Computed values

| Compound | Space group | Method | Gallium 4s occupation number per atom | Band center ε_4s − E_VBM of occupied Ga states [eV] | Gallium 4p occupation number per atom | Chlorine 3p occupation number per atom | Band center ε_3p − E_VBM of occupied Cl states [eV] |
|---|---|---|---|---|---|---|---|
| trigallium heptachloride | Pna21 | r²SCAN+rVV10 | 1.2 | -4.53 | 1.2 | 5.4 | -2.05 |